Computed values

silicon, substitutional Pt atom neighboring O at an interstitial site (Pt_Si–O_i), charge +1, spin 1/2, about Cs symmetry, nucleus: Si with 4 Si at 2.35 to 2.37 Å, 5.89 Å from the atom with the most spin, mean of 2 alike
functional: r2SCAN on HSE06 geometries
remark: probably depends on the cell's size
spin density integrated over the atom's Voronoi cell: 0.012 electrons